formula & system & theory & remark & result \\
\hline
TiN(111), with a full layer of O in the places of the next N, and H on one O in three & surface N atom (bonded to 6 Ti; 2.3 Å below the surface's top heavy atom; one of 12 alike) & RPBE ΔSCF on r2SCAN+rVV10 geometries & its lab check passed, but had no case like this; an idealized termination & N 1s XPS peak position on a Fermi-referenced binding-energy scale calibrated with one measured line 397.34 eV; ΔBE(N 1s) vs. the substrate peak 0.13 eV \\
OH-terminated amorphous SiO$_{2}$ (4.1 OH nm⁻²) & Mo(CO)6 adsorbed on a full inhibitor layer of butylphosphonic acid (bound by BuPO3H2 + OH* → PC4H10O3* + H2O; 3.4 per nm²), less one molecule per cell,, 1.45 nm² periodic slab model & transition-state theory on rev-vdW-DF2//r2SCAN+rVV10 & not checked against measurements; one patch of a glass that a learned potential made; the slab has a lower form; with estimated vibrations & activation energy for molecular desorption from the Arrhenius equation at 250 °C 0.65 eV; log10 of the molecular desorption rate constant in s⁻¹ at 150 °C 8.6; log10 of the molecular desorption rate constant in s⁻¹ at 250 °C 10.1; log10 of the molecular desorption rate constant in s⁻¹ at 350 °C 11.1 \\
InH(OH)⁻ formation by electron attachment to gas-phase InH$_{2}$(OH) with loss of a neutral hydrogen atom & - & ωB97M-V//ωB97X-D3(BJ) & not checked against measurements & thermodynamic energy threshold E$_{thr}$ at 0 K 1.24 eV \\
amorphous Ga-Zn oxide (Ga:Zn = 2:1) & H atom (neighbours Ga at 1.66 Å (which has 3 O), Zn at 1.80 Å (3 O); nearest O at 2.51 and 2.71 Å) at an O vacancy holding one H (charge 0; as H on metal; the missing O was bonded to 2 Ga and 1 Zn; nearest metals Ga at 1.7 Å, Ga at 2.1 Å, Zn at 2.2 Å, Ga at 3.1 Å and Ga at 3.3 Å) & HSE06 on r2SCAN geometries & not checked against measurements; a learned potential made the glass; it may ionize in a larger cell; this form is never the stable one in HSE06 & isotropic hyperfine coupling a$_{iso}$(¹H) 45.4 MHz; principal hyperfine parameter A$_{ii}$ of ¹H (smallest in magnitude) 39.3 MHz; intermediate-magnitude principal value of the ¹H hyperfine tensor 39.7 MHz; ¹H A-tensor principal value (largest by absolute value) 57.2 MHz \\